Task: estimate the vdW-DF result for monoclinic BrISn in C2/m, No. 12.
Answer: V/N 40.2 Å3/atom

Task: estimate the GGA-PBEsol result for orthorhombic Ag$_2$Au$_5$Cd in Immm, No. 71.
Answer: density of states within about 0.4 eV of the Fermi energy 0.293 states/eV per atom, maximum zone-centre vibrational frequency of the computational cell 165.8 cm⁻¹ and energy relative to the composition-weighted average of Au$_3$Ag and Cd$_3$Ag in their Cmmm forms -61.64 meV atom⁻¹

Task: estimate the HSEsol result for orthorhombic GeSi$_2$Ti$_2$ in Immm, No. 71.
Answer: V/N 14.9 Å3/atom

Q: What does r2SCAN+SOC give for Zr2ZnAgIn2 in P-6m2?
A: The computed E$_g$ is 0.00 eV.

Q: What does GGA-PBEsol give for white tin (elemental tin)?
A: The density of states within about 0.2 eV of the Fermi energy is 0.467 states/eV per atom, the Fermi velocity averaged over the Fermi surface is 12.85 10⁵ m/s, the ħω_p (directional average) is 9.117 eV, the intraband plasma energy for polarisation parallel to the basal plane is 9.398 eV, the Drude plasma frequency for light polarized along c is 8.527 eV and the (ρλ)_avg over directions is 8.290 10⁻¹⁶ Ω m².

Q: What does r2SCAN+D3(BJ) give for InSnSb in P63mc?
A: The formation enthalpy is 0.00 eV/atom.

Q: What does WC give for trigonal CGe$_5$Si$_2$ in P3m1, No. 156 (+0.75% uniaxial strain along [11-20])?
A: The density of states within about 0.2 eV of the Fermi energy is 0.084 states/eV per atom.

Q: What does vdW-DF-C09 give for cubic O$_4$SrZn$_3$ in Pm$\bar{3}$m, No. 221?
A: The bulk modulus B$_0$ is 143 GPa.